Calculated properties

Calculations on Sr2Mn3As2O2 (110) (I4/mmm) (top layer Mn (out of Mn2O2), then Sr2MnAs2) with DFT (r2SCAN) yield an electron work function of 3.6 eV.
Calculations on ordered W0.25Mo0.75 (110) (Fm-3m) (top layer WMo3, then WMo3) with DFT (r2SCAN) yield an electron work function of 4.6 eV.
Calculations on ordered Zr0.25Ti0.75N (100) (Pm-3m) (top layer ZrTiN2, then Ti2N2) with DFT (r2SCAN) yield an electron work function of 2.2 eV.
With DFT (r2SCAN), we obtain for tetragonal perovskite SrRuO3 (101) (I4/mcm) (top layer a half-occupied layer of SrO, then O) an electron work function of 3.9 eV. Experiment gives SrRuO3 (Pnma) a work function of 5.3 eV (approximate value).
With DFT (r2SCAN), we obtain for the (001) surface of RhPdP (Pnma) (ending in Pd over P) an electron work function of 4.7 eV.
Calculations on Mn4As3 (001) (C2/m) (top layer a half-occupied layer of Mn, then As, Mn, As, Mn and MnAs) with DFT (r2SCAN) yield an electron work function of 4.2 eV.
Calculations on Pd2Al (100) (Pnma) (top layer Pd, then Pd and Al) with DFT (r2SCAN) yield an electron work function of 4.3 eV.
With DFT (r2SCAN), we obtain for GdAuIn (0001) (P-62m) (top layer Au2In3, then Gd3Au) an electron work function of 4.3 eV.
With DFT (r2SCAN), we obtain for Ti6Pb2O (10-11) (P-3m1) (top layer 2 Ti, then 2 Ti) an electron work function of 3.6 eV.
With DFT (r2SCAN), we obtain for SrFe2As2 (101) (I4/mmm) (top layer a half-occupied layer of Sr, then Fe) an electron work function of 2.9 eV.
With DFT (r2SCAN), we obtain for TiMoCu (101) (P4/nmm) (top layer MoCu, then Ti) an electron work function of 4.2 eV.
Calculations on SrIrPdGaSn (101) (P4/nmm) (top layer a half-occupied layer of Sr, then PdGa) with DFT (r2SCAN) yield an electron work function of 2.9 eV.
With DFT (r2SCAN), we obtain for Sc3Mg2In (0001) (P-3m1) (top layer Mg, then Sc) an electron work function of 3.6 eV.
With DFT (r2SCAN), we obtain for the (21-31) surface of La6BiO12 (R-3) (ending in O over O and 2 O) an electron work function of 5.2 eV.
Calculations on the (10-1) surface of Y4AsTe2Se (P2/m) (ending in Y over AsTe) with r²SCAN+rVV10 yield an electron work function of 3.1 eV.
With DFT (r2SCAN), we obtain for L21 ScAu2In (110) (top layer ScAu2In, then ScAu2In) an electron work function of 4.2 eV.